Calculated properties

According to r2SCAN, AlMgSc6 (P4/mmm) has a magnetic moment of 0.4 Bohr magnetons per atom.